Calculated properties

r2SCAN meta-GGA predicts that a Ga atom (bonded to 4 O; 2.53 Å from the defect) at interstitial H (charge -1; as a hydroxyl; nearest metals Ga at 2.4 Å, Zn at 2.5 Å, Ga at 2.5 Å, Zn at 2.7 Å and Zn at 2.8 Å) in amorphous InGaZnO<sub>4</sub> cooled from the melt at 3 K/ps (remark: not checked against measurements; a learned potential made the glass; it may ionize in a larger cell; metals trap two of the electrons, and in HSE06 such forms are almost never as stable as charge +1; includes a lasting rearrangement of the glass; without the cell's charged background, about 0.2 eV higher per unit of positive charge; with the core hole its sign may differ) has an initial-state Ga 1s core-level shift (CLS) from the mean Ga binding energy in the defect-free film of -0.48 eV and a Ga 1s binding energy shift in the initial-state approximation, relative to the same atom without the defect of -0.22 eV.